Calculations on PuRh2Si2 in I4/mmm (+3% biaxial strain in the (100) plane, other dimensions held) with GGA-PBEsol (remark: not the ground state) yield a mean distance to the nearest neighbour of 2.542 Å, a shortest distance from Si to its first shell of neighbours of 2.393 Å and a longest distance from Si to its first shell of neighbours of 2.569 Å.
Calculations on SrTiV2O8 in P-3 (on the lattice of SrGeV2O8) with r²SCAN yield a mean distance to the nearest neighbour of 1.798 Å and a mean distance from the Ti site to its 6 nearest neighbours of 1.934 Å.
With GGA-PBEsol, we obtain for BaIn4GeSi2 in P4/mmm (on the lattice of BaMg4GeSi2) a mean distance to the nearest neighbour of 2.727 Å and a mean distance from the In site to its 4 nearest neighbours of 2.780 Å.
With GGA-PBEsol, we obtain for AuCo2Sn2 in Pmma (on the lattice of CuCo2Sn2) a mean distance to the nearest neighbour of 2.517 Å and a mean distance from the Au site to its 12 nearest neighbours of 2.770 Å.
Calculations on Sc5Ga3 in P63/mcm (on the lattice of Sc5Pb3) with r²SCAN yield a mean distance to the nearest neighbour of 2.940 Å and a mean distance from the Ga site to its 11 nearest neighbours of 3.175 Å.
Calculations on Ta6W in C2/m (+4.5% biaxial strain in the (010) plane, other dimensions held) with r²SCAN yield a mean distance to the nearest neighbour of 2.868 Å, a shortest distance from W to its first shell of neighbours of 2.839 Å and a longest distance from W to its first shell of neighbours of 2.864 Å.
Calculations on HfTi2PtSe8 in P2/m (+2.4% shear strain between [100] and [010]) with r2SCAN+rVV10 yield a mean distance to the nearest neighbour of 2.557 Å, a shortest distance from Hf to its first shell of neighbours of 2.628 Å and a longest distance from Hf to its first shell of neighbours of 2.657 Å.
With r²SCAN, we obtain for TiCu2Ga5 in I4/mmm (+1% biaxial strain in the (001) plane, other dimensions held) a mean distance to the nearest neighbour of 2.635 Å, a shortest distance from Cu to its first shell of neighbours of 2.600 Å and a longest distance from Cu to its first shell of neighbours of 2.740 Å.
Calculations on Co3Ni3Al5Ge in Cmm2 (on the lattice of Co3Ru3Al5Ge) with r²SCAN yield a mean distance to the nearest neighbour of 2.494 Å and a mean distance from the Ni site to its 14 nearest neighbours of 2.701 Å.
With r²SCAN, we obtain for Ir7Sn in Fm-3m (+2.4% uniaxial strain along [110], other dimensions held) a mean distance to the nearest neighbour of 2.760 Å, a shortest distance from Ir to its first shell of neighbours of 2.760 Å and a longest distance from Ir to its first shell of neighbours of 2.826 Å.
Calculations on Pb2SnS3 in Amm2 (-1.5% uniaxial strain along [001], other dimensions held) with r2SCAN+rVV10 yield a mean distance to the nearest neighbour of 2.646 Å, a shortest distance from Sn to its first shell of neighbours of 2.523 Å and a longest distance from Sn to its first shell of neighbours of 2.523 Å.
Calculations on MgAsP in C222 (+2.25% shear strain between [001] and [010]) with HSE06 yield a mean distance to the nearest neighbour of 2.378 Å, a shortest distance from P to its first shell of neighbours of 2.202 Å and a longest distance from P to its first shell of neighbours of 2.616 Å.
Calculations on Ca8Li6AlCd in Cmmm (on the lattice of Ca8Zn6AlCd) with r²SCAN yield a mean distance to the nearest neighbour of 3.161 Å and a mean distance from the Li site to its 8 nearest neighbours of 3.207 Å.
Calculations on SbNSe in P21/c (+2% biaxial strain in the (001) plane, other dimensions held) with rev-vdW-DF2 yield a mean distance to the nearest neighbour of 2.095 Å, a shortest distance from N to its first shell of neighbours of 1.112 Å and a longest distance from N to its first shell of neighbours of 1.112 Å.
Calculations on TaRu2In in Fm-3m (+4.5% shear strain between [110] and [001]) with r²SCAN yield a mean distance to the nearest neighbour of 2.678 Å, a shortest distance from Ru to its first shell of neighbours of 2.673 Å and a longest distance from Ru to its first shell of neighbours of 2.809 Å.
Calculations on WAsS5 in C2/c (on the lattice of WPS5) with r²SCAN yield a mean distance to the nearest neighbour of 2.231 Å and a mean distance from the As site to its 4 nearest neighbours of 2.201 Å.